DFT results

Task: estimate the HISS result for Ga on Si's site near the interface of pseudomorphic Si0.75Ge0.25 on Si(001) (2.1 Å into the Si0.75Ge0.25 from interface 1, at a site bonded to 4 Si) (remark: one site in one model; shallow levels aren't counted).
Answer: stable charge from the valence band maximum to the conduction band minimum of Si0.75Ge0.25 -1 e

Q: What does HSE give for a Si dangling bond (backed by three O) with added NH2 near the interface of SiO2 on Si0.75Ge0.25(110) strained to Si (4.3 Å into the amorphous SiO2 from interface 2) (remark: one site in one model; shallow levels aren't counted; a lower structure may be missing)?
A: The stable charge from the valence band maximum to the conduction band minimum of Si0.75Ge0.25 is 0.00 e.